Calculated properties

Ru(dmbd)(CO)3(ads) → Ru(CH3C(CH)C(CH2)CH3)(CO)3(ads) + H(ads) on Ru(0001) bearing 3.8 CO per square nanometre, 1.59 nm² cell, dmbd: 2,3-dimethylbutadiene / optB88-vdW//rev-vdW-DF2 (remark: the same calculation in rev-vdW-DF2 missed its lab check on clean surfaces' barriers) / apparent activation energy relative to the gas-phase reactant: -3.22 eV
adsorbate-free Rh(111), surface Rh atom (bonded to H and 9 Rh; level with the adsorbate-free surface's top heavy atom; one of 2 alike) beside the adsorbed product of the step NMe2* → MeN=CH2* + H* (earlier: NMe2 is adsorbed alone), coverage 1.01 × 10¹⁴ cm⁻² / r2SCAN ΔSCF on r2SCAN+rVV10 geometries (remark: its lab check passed, but had no case like this; the product may have lower forms) / Rh 3d5/2 BE (vs. EF, one-point calibration to experiment): 306.81 eV / Rh 3d5/2 core-level shift with respect to the substrate line: -0.41 eV / initial-state component of the Rh 3d5/2 binding energy shift with respect to the substrate line: -0.46 eV / ΔBE_final(Rh 3d5/2) vs. substrate peak: 0.05 eV
ZrO2 (orthorhombic, Pca21, polar) with 1.56% of the anions replaced by S, mechanically free Zr32O63S cell, single-domain switching by way of Pbcm, oxygen traversing the cation layers / r2SCAN+rVV10 (remark: not checked against measurements) / polarisation switching barrier: 112.7 meV per formula unit / energy offset of the reversed-polarization state from the starting state, without dopant migration: 0.1 meV per formula unit / half the switched polarization along c: 63.2 μC cm⁻²
non-crystalline Al2O3 layer over a non-crystalline InGaZn4O7 underlayer, O atom (bonded to 2 Al at 1.78 to 1.92 Å and 2 Zn at 2.02 to 2.15 Å; 2.7 Å from the defect's centre; 0.2 Å into the amorphous Al2O3 from the interface) at an O vacancy with added F (charge +1; 2.1 Å into the amorphous Al2O3 from the interface) in a stack / r2SCAN ΔSCF on HSE06 geometries (remark: atoms' shifts narrowly missed their lab check; one small model of the interface) / ΔBE (O 1s, same atom, with defect minus without): 0.54 eV
m-HfO2, nearest-neighbor W_Hf–Ca_Hf pair, charge +1, spin 1/2, about C1 symmetry, nucleus: Hf with 7 O at 2.05 to 2.26 Å, 3.78 Å from the atom with the most spin / HSE06 hybrid DFT (remark: this charge is never the stable one) / ∫(ρ↑ − ρ↓) dV over the atom's Voronoi cell: -0.001 electrons / atomic d spin population ρd (PAW sphere): -0.001 electrons
chlorine-passivated Si0.5Ge0.5(100)-2×1 surface (one Cl on each dimer atom), Ga atom (in C4H10Ga; bonded to 2 C, and to 2 Cl of the surface) of reacted GaEt3 (split into C4H10ClGa (with Cl from the slab, on Cl) and C2H5 (on Ge)), coverage 0.82 × 10¹⁴ cm⁻² / PBEsol ΔSCF on r2SCAN+rVV10 geometries (remark: not checked against measurements; one random arrangement of the alloy; other products may be lower) / shift in Ga 2p3/2 binding energy from Ga bonded to 3 C in gas-phase GaEt3: -0.06 eV
theta-Al2O3, nearest-neighbor Vac_O–Vac_O pair, charge +1, spin 1/2, on the O site with 3 Al at a mean 1.83 Å and the O site with 3 Al at a mean 1.79 Å, about C1 symmetry, nucleus: Al with 5 O at 1.84 to 1.98 Å, 3.32 Å from the atom with the most spin / HSE06 hybrid DFT (remark: this charge is never the stable one) / ²⁷Al quadrupolar coupling constant: 8.56 MHz / ηQ: 0.28 / ∫(ρ↑ − ρ↓) dV over the atom's Voronoi cell: 0.137 electrons / s-projected spin magnetization within the atom's PAW sphere: 0.009 electrons / atomic p spin population ρp (PAW sphere): 0.016 electrons / atomic d spin population ρd (PAW sphere): 0.007 electrons
wurtzite AlN, nearest-neighbor Zr_Al–Zr_Al pair, ground-state structure at each charge state q / HSE06 hybrid DFT (remark: the spin is unsure; not checked against measurements) / (0/−) acceptor level above the valence band: 4.75 eV / rate of change with pressure of ET − EV for the (0/-1) level: 6 meV/GPa / pressure dependence of the (0/-1) level depth below EC, d(EC − ET)/dP: 38 meV/GPa